First-principles data

Crystal & System & Method & Remark & Result \\
\hline
amorphous In-Ga-Zn-O (In:Ga:Zn = 1:1:2) & In atom (bonded to 5 O; 2.94 Å from the defect) at an O vacancy (charge 0; the missing O was bonded to 1 Ga and 3 Zn; nearest metals Ga at 1.4 Å, Zn at 1.7 Å, Zn at 2.0 Å, Zn at 2.2 Å and In at 2.9 Å) & HSE06 on r²SCAN geometries & such values missed their lab check, which had only other elements; a learned potential made the glass & quadrupole coupling C_Q of ¹¹⁵In 294 MHz \\
amorphous In-Ga-Zn oxide (In:Ga:Zn = 1:3:2) & In atom (bonded to 6 O; 3.25 Å from the defect) at interstitial H (charge -1; as a hydroxyl; nearest metals Ga at 2.4 Å, Ga at 2.5 Å, Ga at 2.5 Å, Ga at 2.7 Å and In at 3.3 Å) & LAK on r²SCAN geometries & such values missed their lab check, which had only other elements; a learned potential made the glass; it may ionize in a larger cell; metals trap two of the electrons, and in HSE06 such forms are almost never as stable as charge +1 & quadrupole coupling C_Q of ¹¹⁵In -266 MHz \\
amorphous In-Ga-Zn-O (In:Ga:Zn = 5:1:3) & In atom (bonded to 5 O; 3.77 Å from the defect) at interstitial H (charge -1; as H on metal; nearest metals Zn at 1.7 Å, Ga at 1.7 Å, Zn at 2.8 Å, Zn at 2.9 Å and Ga at 3.1 Å) & DFT-r2SCAN & such values missed their lab check, which had only other elements; a learned potential made the glass; usually not the lowest form at this charge; includes a lasting rearrangement of the glass & quadrupole coupling C_Q of ¹¹⁵In -406 MHz; field-gradient asymmetry η 0.51 \\
In$_{2}$O$_{3}$ in the amorphous state & In atom (bonded to 6 O at 2.06 to 2.57 Å), no defects, quench #3 & LAK on r²SCAN geometries & such values missed their lab check, which had only other elements; a learned potential made the glass & quadrupole coupling C_Q of ¹¹⁵In -278 MHz \\